Computed values

Within rev-vdW-DF2, CH2CHCHCH2* dissociation to CH2CHCCH2* + H* at the (10-15) surface of ruthenium (remark: this method missed its lab check) is found to have a barrier height from the adsorbed reactant to the transition state of 0.91 eV and a transition-state energy referenced to the vapour-phase reactant of -2.26 eV.

MoOBr3* dissociation to MoOBr2* + Br* at the (111) surface of molybdenum was studied in RPBE//rev-vdW-DF2, where its barrier height from the adsorbed reactant to the transition state equals 0.01 eV.